Q: What does rev-vdW-DF2 give for hexagonal ordered InTe0.5Se0.5 (P-6m2) (+4.5% biaxial strain in the (0001) plane, other dimensions held)?
A: The energy relative to the unstrained structure is 26.40 meV per atom and the average in-plane stress (σxx + σyy)/2 (tensile > 0) is 2.583 GPa.

Q: What does RPBE give for cubic aluminum nitride (F-43m) (+2% uniaxial strain along [001], other dimensions held)?
A: The energy relative to the unstrained structure is 3.739 meV per atom and the applied uniaxial stress (σ > 0 for tension) is 5.513 GPa.

Task: estimate the DFT (PBEsol) result for trigonal rubidium hexafluorostannate (P-3m1).
Answer: heat of formation -2.76 eV per atom

Q: What does DFT (PBEsol) give for LiNbO3-type zinc metastannate (+1% uniaxial strain along [11-20])?
A: The average transverse strain is -0.331 %.